methyl-terminated amorphous SiO2 with residual OH (2.8 Si-CH3 and 1.4 OH per nm²), a model of SiOCH, reaction PhCOOH → C7H5O2* + H* (by O-H scission, opening one of the surface's Si-O bonds; PhCOOH = benzoic acid), 1.45 nm² cell, gas at 10 Pa; transition-state theory on ωB97M-V//r²SCAN+rVV10 (remark: r2SCAN+rVV10 missed its lab check on sticking probabilities; one patch of a glass that a learned potential made; the slab may have a lower form; with estimated vibrations); log10 of the rate constant of the reaction from the adsorbed state in s⁻¹ (250 °C) -4.0
beta-gallium(III) oxide [C2/m, No. 12], Te(O) defect, on the O site with 3 Ga neighbours at a mean 1.91 Å, net spin 1 μB at charge +3 and 0 μB at charge +2; r²SCAN (remark: one charge is never the lowest (negative U); the host also self-traps holes; such barriers missed their lab check, and real ones can be far lower); classical capture barrier from the configuration-coordinate curves (hole capture at charge +2) 0.01 eV; Marcus capture barrier (hole capture at charge +2) 0.01 eV
N adatom on a bare RuO2(110) slab, coverage 0.85 per nm²; r²SCAN+rVV10 (remark: this method missed its lab check; the slab's magnetism is unchecked; the slab's magnetism is probably much exaggerated; at best metastable, as a reacted form is lower in r2SCAN+rVV10); adsorption energy (negative if bound) -3.69 eV; adsorption energy (against half a free N2 molecule) 1.10 eV
amorphous InGaZnO4, In atom (bonded to 6 O; 2.66 Å from the defect) at interstitial H (charge +1; as a hydroxyl; nearest metals Zn at 2.4 Å, Zn at 2.5 Å, Zn at 2.5 Å, In at 2.7 Å and Ga at 2.9 Å); r²SCAN (remark: not checked against measurements; a learned potential made the glass; without the cell's charged background, about 0.2 eV higher per unit of positive charge; with the core hole its sign may differ); initial-state In 1s binding-energy shift (relative to its element's mean in the defect-free film) -0.57 eV; initial-state In 1s binding-energy shift (relative to the same atom without the defect) -0.01 eV